Compound  System  Method  Remark  Result
the aqueous cleavage of the Si-O bond of Si(OH)3-OB(OH)3⁻ (a cluster model of borosilicate glass) by water (helped by H3PO4)  3 further explicit waters, etchant at 1 mol/L, associative path  PBE0-D3(BJ)/SMD//B3LYP-D4  this method missed its lab check  ΔG of the reactant complex vs. separated reactants (25 °C) -27.3 kJ/mol; free energy of TS1 (Si–O formation with H transfer) relative to the isolated reactants at 25 °C 40.7 kJ/mol; Gibbs free energy at 25 °C of adduct intermediate Int1 referenced to the infinitely separated reactants 40.3 kJ/mol; ΔG‡ of TS2 (2 H transfers) measured from the separated reactants at 25 °C 51.0 kJ/mol; Gibbs free energy change from the separated reactants to the second intermediate, an adduct, at 25 °C 35.5 kJ/mol; G(TS3, Si-O breaking) − ΣG(isolated reactants) at 25 °C 38.9 kJ/mol
the aqueous cleavage of the Si-N bond of Si(NHSiH3)3-NH2 (a cluster model of silicon nitride) by water (helped by H3PO4)  3 further explicit waters, etchant at 1 mol/L, associative path  ωB97M-V/C-PCM//B3LYP-D4  this method missed its lab check  ΔG of the reactant complex vs. separated reactants (25 °C) -0.7 kJ/mol; Gibbs free energy of the first transition state (Si-O bond formation) relative to the separated reactants at 25 °C 38.5 kJ/mol; Gibbs free energy at 25 °C of adduct intermediate Int1 referenced to the infinitely separated reactants -5.3 kJ/mol; ΔG‡ of TS2 (2 H transfers) measured from the separated reactants at 25 °C 31.2 kJ/mol; Gibbs free energy change from the separated reactants to the second intermediate, an adduct, at 25 °C -6.7 kJ/mol; G_rel of the 3rd TS (Si-O bond-forming step, T = 25 °C, zero at separated reactants) 28.2 kJ/mol